Computed values

Q: What does PET-OMAD-S (machine-learned potential) give for PdPt11Te6 in P1 (far pair) (remark: doubtful: it relaxed to a cell whose proportions differ from the given one's by over 8%)?
A: The pair binding energy (negative = bound) is 0.108 eV.

Q: What does optB88-vdW give for a neutral Cu-site vacancy in SrRuCuO5 in C2/c (32-atom cell, from the pure elements) (remark: doubtful: it includes the strain energy of another functional's geometry)?
A: The formation energy is 2.1 eV.

Task: estimate the PBEsol+DMFT result for Bi substituting for Mo in wolframite-type NiMoO4 in P2/c (1 in 8) (remark: not the ground state).
Answer: largest long-lived d-shell local moment in the paramagnetic state 1.805 μ_B and instantaneous d-shell moment (maximum over sites) 1.867 μ_B

Task: estimate the HSE06 result for a (10-10) film of Ca3MnGa3Ge2 (about 12 Å thick (on the ordered crystal's own axes), with Mg for the outermost Ca).
Answer: computed bandgap 0.0 eV

Task: estimate the r2SCAN result for the (11-20) surface of MgCd3Se3Te in P3m1 (6.5 Å film).
Answer: electron affinity (EA) 3.7 eV

Task: estimate the r2SCAN result for a neutral Sc-site vacancy in Sc3PtGa5 in P-62m (27-atom cell).
Answer: mean outward displacement of first-shell atoms from the defect site -0.029 angstrom and largest displacement magnitude among host-lattice atoms 0.081 angstrom

Q: What does MEAM (force field) give for FeCo8Ni3 in P-31m?
A: The minimum optical phonon frequency ω_min at the Γ point (imaginary modes negative) is 107.2 cm-1.

Q: What does r2SCAN+D3(BJ) give for a (10-10)-oriented BaPdIn surface in P-62m (13.4 Å film)?
A: The vacuum work function is 2.0 eV.

Q: What does LDA give for a (0 1 0)-oriented Mg2CdTe3 surface in Cc (13.7 Å film)?
A: The computed bandgap is 1.9 eV.

Q: What does PBEsol give for a (1 0 0)-oriented In3Ga2P5 surface in I-4m2 (4.0 Å film)?
A: The ionization potential (IP) is 5.3 eV.

Task: estimate the MACE-MPA-0 (machine-learned potential) result for the (110) surface of IrNi3CuAl5 in P4mm (6.2 Å film).
Answer: specific surface energy 1.5 J m-2

Task: estimate the MACE-MPA-0 (machine-learned potential) result for Cu replacing Pt (12-fold site) in Pt5InGe in P4/mmm (1 in 20).
Answer: substitution energy E_sub 0.2 eV

Task: estimate the PBEsol result for a neutral Hg vacancy (site 1 of 3) in Hg5O4Cl2 in Ibam (44-atom cell) (remark: doubtful: the moment doesn't fit the electron count, so bands are partly filled on this k-mesh).
Answer: total spin moment per cell 0.900 μ_B and largest on-site spin moment 0.086 μ_B

Q: What does r2SCAN give for HfIrGa5 in P4/mmm?
A: The E_form is -0.4 eV atom⁻¹.

Task: estimate the HSE06 result for Bi replacing P (site 2 of 2) in Nb2AsP in C2 (1 in 9).
Answer: computed occupied-unoccupied gap 0.000 eV

Q: What does HSE06 give for the (11-20) surface of SrPdP in P-6m2 (8.2 Å film)?
A: The computed bandgap is 0.0 eV.

Q: What does HSEsol give for a (1 0 0)-oriented Zn2GaPN4 surface in I-4 (8.9 Å film)?
A: The electron affinity (EA) is 5.1 eV.

Q: What does HSE06 give for a neutral O interstitial defect in InGaF6 in P-31c (48-atom cell)?
A: The computed widest band gap in the vicinity of the Fermi level is 5.172 eV and the computed occupied-unoccupied gap is 5.172 eV.

Task: estimate the PBEsol result for Ge replacing As (4-fold site) in Mg4PbP2As2 in P4/mmm (1 in 8).
Answer: substitution energy E_sub 0.0 eV

Q: What does r2SCAN give for Os4Ga in I4/m?
A: The electronic density of states near the Fermi level (within about 0.4 eV) is 0.916 states/eV per atom.

Task: estimate the PBEsol result for a neutral Tl-site vacancy in Tl2WCl4Br2 in C2/m (36-atom cell, from the pure elements).
Answer: formation energy 0.6 eV

Q: What does r2SCAN+SOC give for a neutral Se antisite on the Ga site in ZrGaSe in P4/nmm (24-atom cell)?
A: The electronic density of states near the Fermi level (within about 0.4 eV) is 0.283 states/eV per atom.

Task: estimate the v2-sregTM result for a (110) slab of Hf2NbGa (about 7 Å thick, with Zn for the outermost Ga).
Answer: vacuum work function 4.4 eV

Q: What does HSE06 give for TaNb5 in F-43m?
A: The volume is 18 Å^3/atom.